DFT results

r2SCAN with HSE06 band edges predicts that crystalline Zr₃YN₄ deposited on a-Al₂O₃, interfacial oxygen 7 nm⁻² (remark: a learned potential made the glass; doubtful) has a Schottky barrier height for holes of 3.201 eV.

r2SCAN+rVV10 gives YMg (110) [Pm3̄m] grown on AlGaN₂ (100) [Pmc2₁] [wurtzite (11-20)] (remark: this method failed a lab check: work of separation) an interfacial work of separation of 2.46 J/m^2.

HSE06+SOC gives Al0.25Ga0.75As0.875P0.125/Al0.4375Ga0.5625As0.75P0.25 on GaAs(001) a barrier height for electrons going from Al₀.₂₅Ga₀.₇₅As₀.₈₇₅P₀.₁₂₅ to Al₀.₄₃₇₅Ga₀.₅₆₂₅As₀.₇₅P₀.₂₅ of 0.024 eV, a barrier height for holes going from Al₀.₂₅Ga₀.₇₅As₀.₈₇₅P₀.₁₂₅ to Al₀.₄₃₇₅Ga₀.₅₆₂₅As₀.₇₅P₀.₂₅ of 0.153 eV, a computed band gap of Al₀.₂₅Ga₀.₇₅As₀.₈₇₅P₀.₁₂₅ of 1.717 eV and a computed band gap of Al₀.₄₃₇₅Ga₀.₅₆₂₅As₀.₇₅P₀.₂₅ of 1.894 eV.

r2SCAN+rVV10 gives Ag(111) on Ti5Si3(10−10) (Mn5Si3 structure) an interfacial work of separation of 2.39 J/m^2, an interfacial work of adhesion (bounded above by 2γ of the metal) of 2.39 J/m^2, an equilibrium wetting angle θeq of 22 ° and an interfacial spacing d of 2.03 Å.

r2SCAN+rVV10 gives Cu₂SiSe₃ (010) [Cc] grown on BaTiO₃ (112̄0) [R3m] an interfacial work of separation of 1.34 J/m^2, a minimum distance across the interface d_min of 1.66 Å and a dipole-induced potential shift at the interface of 1.69 eV.

r2SCAN+rVV10 predicts that the Tl (0001)–LiGaO₂ (010) interface (remark: this method failed a lab check: a work of adhesion's change between two substrates) has an interfacial work of separation of 0.60 J/m^2, an interfacial work of adhesion (bounded above by 2γ of the metal) of 0.60 J/m^2 and an equilibrium wetting angle θeq of 74 °.

HSE06+SOC gives InAs0.0625P0.9375/In0.1875Al0.8125As on InP(001) a barrier height for electrons going from InAs₀.₀₆₂₅P₀.₉₃₇₅ to In₀.₁₈₇₅Al₀.₈₁₂₅As of 0.507 eV, a barrier height for holes going from InAs₀.₀₆₂₅P₀.₉₃₇₅ to In₀.₁₈₇₅Al₀.₈₁₂₅As of -0.064 eV, a computed band gap of InAs₀.₀₆₂₅P₀.₉₃₇₅ of 1.309 eV and a computed band gap of In₀.₁₈₇₅Al₀.₈₁₂₅As of 1.753 eV.

dielectric-dependent PBE0 gives a-La₂Si₂O₇/SiGe (remark: a learned potential made the glass; this method failed its lab check) a computed band-gap energy of the gate insulator of 6.754 eV.

HSE06+SOC predicts that GaAs0.25P0.75/AlAs0.3125P0.6875 on GaP(001) has a barrier height for electrons going from GaAs₀.₂₅P₀.₇₅ to AlAs₀.₃₁₂₅P₀.₆₈₇₅ of -0.584 eV, a barrier height for holes going from GaAs₀.₂₅P₀.₇₅ to AlAs₀.₃₁₂₅P₀.₆₈₇₅ of 0.539 eV, a computed band gap of GaAs₀.₂₅P₀.₇₅ of 1.987 eV and a computed band gap of AlAs₀.₃₁₂₅P₀.₆₈₇₅ of 1.942 eV.

r2SCAN with HSE06 band edges gives a RhTe contact on O-terminated diamond (110) (remark: this method failed its lab check) a Schottky barrier height for electrons of 3.98 eV and a Schottky barrier height for holes of 1.32 eV.

r²SCAN gives a PdCu₃ contact on InP (110) an interfacial energy of 0.61 J/m^2.

r2SCAN+rVV10 predicts that Ti₃Ge (110) [I4̄] grown on ZnTe (110) [F4̄3m] has a minimum distance across the interface d_min of 2.65 Å and a dipole-induced potential shift at the interface of -0.86 eV.